Calculated properties

OH-terminated α-cristobalite SiO2(101) with 4.9 OH nm⁻² as single silanols, reaction O-Si(OH)(OEt)2* + H2O → O-Si(OH)2(OEt)* + EtOH (co-reactant's ligand exchange; following O-H* + Si(OEt)4 → O-Si(OEt)3* + EtOH and then O-Si(OEt)3* + H2O → O-Si(OH)(OEt)2* + EtOH; the grafted Si is bonded to one O of the surface), lateral cell size 1.63 nm² by r2SCAN+rVV10 → TS bond length of the new Si-O bond 1.78 Å, H-O distance at the transition state (a bond that the reaction forms, shorter of two) 1.26 Å, H-O distance at the transition state (a bond that the reaction forms, longer of two) 1.38 Å, transition-state O-H bond length, shorter of the two bonds broken 1.08 Å, interatomic O-H distance at the TS for the longer of two bonds that break 1.17 Å, TS bond length of the scissile Si-O bond 1.86 Å